Computed values

| crystal | symmetry | case | functional | remark | result |
|---|---|---|---|---|---|
| TiRuAs | P-62m | - | PET-OMat-S (machine-learned potential) | - | lowest optical phonon at the zone centre (negative if imaginary) -31.81 cm⁻¹ |
| Mg2In2S2Se3 | P-3m1 | - | MGGAC | - | mean electron effective mass 0.23 m_e |
| CuAgHgSnS4 | I-4 | - | r²SCAN | without LO-TO splitting | highest zone-center phonon frequency 334 cm-1 |
| Gd2BiO2 | I4/mmm | +2% biaxial strain in the (001) plane | PBEsol | without LO-TO splitting | highest zone-center phonon frequency 480 cm-1 |